Simulation summary

Crystal & System & Theory & Remark & Result \\
\hline
low-density non-crystalline InGaZnO$_{4}$ (mass density 5.53 g/cm³) & O atom (bonded to 2 In, 1 Ga and 1 Zn; 3.91 Å from the defect) at an O vacancy (charge 0; the missing O was bonded to 1 In, 1 Ga and 2 Zn; nearest metals In at 1.9 Å, Zn at 2.0 Å, Zn at 2.2 Å, Ga at 2.3 Å and Zn at 3.6 Å) & DFT-r2SCAN & such values missed their lab check; a learned potential made the glass & ¹⁷O quadrupole coupling C_Q (eQV_zz/h) -3.63 MHz; quadrupole asymmetry parameter η 0.63 \\
a-In–Ga–Zn–O with cation ratio In:Ga:Zn = 2:1:1 & O atom (bonded to 1 Ga and 2 Zn; 3.23 Å from the defect) at an O vacancy (charge 0; the missing O was bonded to 1 In, 1 Ga and 1 Zn; nearest metals Ga at 1.5 Å, In at 1.9 Å, Zn at 2.5 Å, Ga at 3.4 Å and Zn at 3.5 Å) & HSE06 on r²SCAN geometries & such values missed their lab check; a learned potential made the glass & ¹⁷O quadrupole coupling C_Q (eQV_zz/h) 4.42 MHz \\
a-In–Ga–Zn–O with cation ratio In:Ga:Zn = 1:1:4 & O atom (bonded to 1 In, 2 Ga and 1 Zn; 2.97 Å from the defect) at an O vacancy (charge +2; the missing O was bonded to 1 In and 3 Zn; nearest metals In at 1.6 Å, Zn at 2.5 Å, Zn at 2.5 Å, Zn at 2.7 Å and Ga at 3.0 Å) & DFT-r2SCAN & such values missed their lab check; a learned potential made the glass; the sign means little, as η is near 1 & ¹⁷O quadrupole coupling C_Q (eQV_zz/h) -2.28 MHz; quadrupole asymmetry parameter η 0.97 \\
a-In–Ga–Zn–O with cation ratio In:Ga:Zn = 1:1:2 & O atom (bonded to 2 In and 2 Zn at 1.99 to 2.09 Å), non-defective cell, melt-quench realization 2 & DFT-r2SCAN & such values missed their lab check; a learned potential made the glass; the sign means little, as η is near 1 & ¹⁷O quadrupole coupling C_Q (eQV_zz/h) -2.08 MHz; quadrupole asymmetry parameter η 0.98 \\
non-crystalline Ga-Zn oxide of metal composition Ga:Zn = 1:5 & O atom (bonded to 4 Zn; 2.31 Å from the defect) at interstitial H (charge +1; as a hydroxyl; nearest metals Zn at 2.3 Å, Zn at 2.4 Å, Zn at 2.5 Å, Zn at 2.7 Å and Zn at 2.7 Å) & LAK on r²SCAN geometries & such values missed their lab check; a learned potential made the glass; includes a lasting rearrangement of the glass & ¹⁷O quadrupole coupling C_Q (eQV_zz/h) -1.90 MHz \\
amorphous In-Zn oxide (In:Zn = 1:1) & O atom (bonded to 3 In and 1 Zn at 2.00 to 2.25 Å), defect-free, quenched sample 2 & HSE06 on r²SCAN geometries & such values missed their lab check; a learned potential made the glass & ¹⁷O quadrupole coupling C_Q (eQV_zz/h) 2.52 MHz \\
amorphous Ga$_{2}$O$_{3}$ & O atom (bonded to 3 Ga; to 4 Ga without the defect; 1.96 Å from the defect) at an O vacancy (charge +2; the missing O was bonded to 3 Ga; nearest metals Ga at 1.9 Å, Ga at 2.1 Å, Ga at 2.3 Å, Ga at 3.0 Å and Ga at 3.1 Å) & LAK on r²SCAN geometries & such values missed their lab check; a learned potential made the glass; includes a lasting rearrangement of the glass & ¹⁷O quadrupole coupling C_Q (eQV_zz/h) 5.17 MHz \\
non-crystalline In-Ga oxide of metal composition In:Ga = 1:2 & O atom (bonded to 2 In and 1 Ga at 1.81 to 2.06 Å), non-defective cell, melt-quench realization 2 & DFT-r2SCAN & such values missed their lab check; a learned potential made the glass & ¹⁷O quadrupole coupling C_Q (eQV_zz/h) 5.19 MHz; quadrupole asymmetry parameter η 0.49 \\
non-crystalline In-Zn oxide of metal composition In:Zn = 1:3 & O atom (bonded to 4 Zn; 3.83 Å from the defect) at interstitial H (charge -1; as H on metal; nearest metals Zn at 1.7 Å, Zn at 1.7 Å, Zn at 2.6 Å, Zn at 2.6 Å and Zn at 2.7 Å) & HSE06 on r²SCAN geometries & such values missed their lab check; a learned potential made the glass; usually not the lowest form at this charge & ¹⁷O quadrupole coupling C_Q (eQV_zz/h) -2.42 MHz \\
a-In–Ga–Zn–O with cation ratio In:Ga:Zn = 4:2:3 & O atom (bonded to 1 In and 2 Zn; 3.53 Å from the defect) at interstitial H (charge +1; as a hydroxyl; nearest metals In at 2.6 Å, In at 2.6 Å, In at 2.7 Å, Ga at 2.8 Å and In at 3.0 Å) & HSE06 on r²SCAN geometries & such values missed their lab check; a learned potential made the glass & ¹⁷O quadrupole coupling C_Q (eQV_zz/h) 4.39 MHz \\
amorphous In-Ga-Zn oxide (In:Ga:Zn = 10:1:1) & O atom (bonded to 2 In and 1 Ga; 2.65 Å from the defect) at interstitial H (charge -1; as H on metal; nearest metals In at 1.8 Å, In at 2.7 Å, In at 2.7 Å, In at 3.1 Å and In at 3.1 Å) & DFT-r2SCAN & such values missed their lab check; a learned potential made the glass; usually not the lowest form at this charge & ¹⁷O quadrupole coupling C_Q (eQV_zz/h) 4.88 MHz; quadrupole asymmetry parameter η 0.33 \\
amorphous In-Ga oxide (In:Ga = 3:1) & O atom (bonded to 3 In; 3.53 Å from the defect) at an O vacancy holding one H (charge -1; as H on metal; the missing O was bonded to 1 In and 2 Ga; nearest metals Ga at 1.7 Å, Ga at 1.9 Å, In at 2.0 Å, In at 3.2 Å and Ga at 3.2 Å) & HSE06 on r²SCAN geometries & such values missed their lab check; a learned potential made the glass; it may ionize in a larger cell; metals trap two of the electrons, and in HSE06 such forms are almost never as stable as charge +1 & ¹⁷O quadrupole coupling C_Q (eQV_zz/h) 5.81 MHz \\
amorphous Ga-Zn oxide (Ga:Zn = 5:1) & O atom (bonded to 3 Ga; 2.95 Å from the defect) at interstitial H (charge -1; as a hydroxyl; nearest metals Ga at 2.5 Å, Ga at 2.6 Å, Ga at 2.6 Å, Ga at 2.7 Å and Ga at 2.8 Å) & LAK on r²SCAN geometries & such values missed their lab check; a learned potential made the glass; metals trap two of the electrons, and in HSE06 such forms are almost never as stable as charge +1 & ¹⁷O quadrupole coupling C_Q (eQV_zz/h) 5.13 MHz \\
a-In–Ga–Zn–O with cation ratio In:Ga:Zn = 2:2:1 & O atom (bonded to 2 In, 1 Ga and 1 Zn; 2.52 Å from the defect) at interstitial H (charge -1; as H on metal; nearest metals In at 1.8 Å, In at 1.9 Å, Ga at 2.7 Å, Ga at 3.2 Å and In at 3.4 Å) & LAK on r²SCAN geometries & such values missed their lab check; a learned potential made the glass; usually not the lowest form at this charge & ¹⁷O quadrupole coupling C_Q (eQV_zz/h) -2.00 MHz \\
a-In–Ga–Zn–O with cation ratio In:Ga:Zn = 3:1:2 & O atom (bonded to 4 In at 2.14 to 2.22 Å), non-defective cell, melt-quench realization 7 & DFT-r2SCAN & such values missed their lab check; a learned potential made the glass & ¹⁷O quadrupole coupling C_Q (eQV_zz/h) -2.05 MHz; quadrupole asymmetry parameter η 0.79 \\
amorphous In-Ga oxide (In:Ga = 1:5) & O atom (bonded to 3 Ga; 3.76 Å from the defect) at interstitial H (charge +1; as a hydroxyl; nearest metals Ga at 2.4 Å, Ga at 2.5 Å, In at 2.5 Å, Ga at 2.8 Å and Ga at 2.9 Å) & HSE06 on r²SCAN geometries & such values missed their lab check; a learned potential made the glass & ¹⁷O quadrupole coupling C_Q (eQV_zz/h) 6.16 MHz \\